Calculated properties

| Crystal | System | Theory | Remark | Quadrupole coupling C_Q of ⁶⁷Zn [MHz] | Field-gradient asymmetry η |
|---|---|---|---|---|---|
| amorphous In-Ga-Zn oxide (In:Ga:Zn = 2:1:3) | Zn atom (bonded to 4 O; 2.47 Å from the defect) at interstitial H (charge -1; as a hydroxyl; nearest metals Zn at 2.5 Å, In at 2.7 Å, Zn at 2.7 Å, Zn at 2.8 Å and In at 3.1 Å) | r²SCAN | such values missed their lab check; a learned potential made the glass; metals trap two of the electrons, and in HSE06 such forms are almost never as stable as charge +1; includes a lasting rearrangement of the glass | -30.6 | 0.70 |